DFT results

Formula & Symmetry & Case & Theory & Remark & Result \\
\hline
In$_5$AlP$_6$ & Cm & under uniaxial strain of -2% in the [001] direction & DFT-PBEsol & - & atomic volume 24.3 A^3/atom \\
ordered Sn$_{0.1}$Si$_{0.4}$Ge$_{0.5}$ & Cm & under uniaxial strain of +1.5% in the [001] direction & DFT (LDA) & - & atomic volume 22.0 A^3/atom \\
Co$_4$N (tetracobalt nitride) & P-43m & - & DFT-PBE & doubtful & magnetic moment per atom 0.90 μ_B/atom \\
GaAl$_5$N$_3$As$_3$ & P3m1 & fixed GaAl$_5$N$_3$P$_3$ cell & MACE-MPA-0 (machine-learned potential) & - & bulk modulus B 141 GPa \\